Computed values

At the r2SCAN+rVV10 level, Sr₃AsP₂ in P-62m shows a cell volume per atom of 29 Å³ per atom.

According to r2SCAN+U, VFeCa₃₀O₃₂ in P4/mmm has a shear modulus μ of 82 GPa and a tensile modulus of 200 GPa.

At the r²SCAN level, Al₃Se₂S₂ in C2/m shows a heat of formation of -0.9 eV per atom.

At the r2SCAN+U level, NiTlCsF₆ in Imma shows a shear modulus μ of 22 GPa and a tensile modulus of 56 GPa.